Computed values

At the r²SCAN+rVV10//rev-vdW-DF2 level, H_ad on Cp/Ir(111) with a Cp surface density of 1.9 nm⁻² (supercell area of 1.61 nm²) (remark: the same calculation in rev-vdW-DF2 missed its lab check on clean surfaces; the layer has a lower arrangement that the search missed; the clean surface's cell may differ in width) shows a change in adsorption energy relative to the clean surface (positive = weaker binding) of -0.02 eV.